DFT results

- cesium tetrachlorozincate(1 0 0) slab [Pnma, no. 62], outermost layer Cs, subsurface 2 Cl, Cl, Zn and Cs, from the bulk band edges: HSE06 CBM depth below vacuum 1.52 eV
- AgPtTeO6 [C2/c], (001) surface, ending in Ag over 3 O, from the bulk band edges: HSE06 CBM depth below vacuum 4.88 eV
- CdRbBr$_3$(001) surface [Pnma, orthorhombic], Br termination above Rb, from the bulk band edges: HSE06 CBM depth below vacuum 2.82 eV
- SbN$_2$F$_5$(010) surface [Immm, orthorhombic], 2 F termination above N, from the bulk band edges: HSE06 CBM depth below vacuum 5.51 eV
- BaWO4 [P21/c], (100) surface, ending in O over O, O, O and Ba2W2, from the bulk band edges: HSE06 CBM depth below vacuum 2.78 eV
- RuCoSrO$_6$(10$\bar{1}$1) surface [P312, trigonal], 2 O termination above Ru, from the bulk band edges: r2SCAN+U CBM depth below vacuum 5.48 eV
- VBiSbO$_6$(110) surface [C2/c, monoclinic], VSb termination above 4 O, from the bulk band edges: HSE06 CBM depth below vacuum 4.03 eV
- zinc-blende CdSe(110) surface, CdSe termination above CdSe, from the bulk band edges: HSE06 CBM depth below vacuum 4.74 eV [experiment: CdSe (wurtzite, P63mc): electron affinity 4.95 eV (300 K)]